DFT results

* Cu3 Rh2 Sr1 in P6/mmm, no. 191: DFT-r2SCAN energy relative to competing phases -5 meV atom⁻¹, electronic density of states at the Fermi level N(E_F) 0.63 per eV per atom
* Bi1 Mn3 Na3 P2 in C2/m, no. 12: r2SCAN+rVV10 energy relative to competing phases 30 meV atom⁻¹